Formula	Space group	Functional	Arithmetic mean of the Voigt and Reuss shear moduli [GPa]	Hill-averaged Young's modulus [GPa]	C11 [GPa]	C12 [GPa]	C13 [GPa]	C33 [GPa]
TaW6	I4/mmm	PET-OMAD-S (machine-learned potential)	109.7	290.4	415.2	208.7	204.5	409.1